Computed values

Task: estimate the PBEsol result for Lu$_{4}$SiGe$_{3}$O$_{14}$ (R$\bar{3}$m, #166) (remark: without LO-TO splitting).
Answer: maximum zone-center phonon frequency (no LO-TO splitting) 779 cm^-1